Simulation summary

(010)-oriented In5Al surface (space group Cmmm, #65), slab thickness = 13.2 Å by HSEsol -> work function 4.27 eV
Bi3Te2S (space group P-3m1), Au substituting for Bi (next to 3 S), 1 in 18 by OFR2 -> calculated largest spacing between adjacent energy levels near the Fermi level 0.249 eV, calculated energy gap between occupied and unoccupied states 0.000 eV
PtAs (space group P-3m1), neutral As vacancy, 36-atom cell, As-rich by hybrid DFT (HSE06) (remark: doubtful: it includes the strain energy of another functional's geometry) -> formation energy E_f 3.17 eV
(10-10)-oriented Y3Pt2AgIn3 surface (space group P-62m, #189), slab thickness = 20.0 Å by DFT (r2SCAN) -> calculated E_gap 0.00 eV
BaRu2O6 (space group P-31m), (11-20) surface, 5.3 Å film by MACE-MPA-0 (machine-learned potential) -> surface energy 0.49 J m-2
SrZnGa (space group P63/mmc, #194) by r²SCAN+SOC -> electronic DOS in a window of about ±0.2 eV centered on the Fermi energy 0.763 states/eV per atom
LiH3Se2O6 (space group Pc), neutral O vacancy (site 3 of 6), 48-atom cell, from the pure elements by DFT (LDA) (remark: doubtful: it includes the strain energy of another functional's geometry) -> formation energy E_f 2.71 eV
(100)-oriented BaSr2Zn4 surface (space group Immm, #71), slab thickness = 4.4 Å by hybrid DFT (HSE06) -> work function 2.53 eV
Nb3Mo (space group P4/mmm, #123), neutral Nb vacancy (next to 4 Mo and 4 Nb), simulation box of 32 atoms by hybrid DFT (HSE06) -> electronic DOS in a window of about ±0.4 eV centered on the Fermi energy 0.867 states/eV per atom
Zr3GeO8 (space group I-42m, #121), Re-on-Ge substitution, substitution level 1/4 by DFT (PBEsol) (remark: doubtful: differences from other cells or methods may come from unequal k-meshes, smearings or other settings) -> maximum local spin moment 0.501 μ_B
Y2AuZn7 (space group C222, #21), In-on-Zn substitution (site 2 of 5), substitution level 1/21 by DFT (r2SCAN) -> ΔV_atom/V_atom 1.379 %
(11-20)-oriented YTlSSe surface (space group P63mc, #186), slab thickness = 10.1 Å by TM (remark: doubtful: it includes the strain energy of another functional's geometry) -> surface energy 0.73 J m-2
(100)-oriented InGaAs2 surface (space group P-4m2, #115), slab thickness = 10.4 Å by AM05 -> conduction band minimum below the vacuum level 3.92 eV
CaHgO2 (space group R-3m), (11-20) surface, 7.1 Å film by DFT (r2SCAN) -> IP 5.09 eV
Mn2Cr3WB8 (space group C2, #5) by DFT (r2SCAN) -> magnetic moment per atom 0.48 Bohr magnetons per atom
Zr3PdZn2 (space group P4/mmm, #123), neutral Pd vacancy, 24-atom supercell, referenced to the pure elements by MACE-MPA-0 (machine-learned potential) -> formation energy E_f 2.36 eV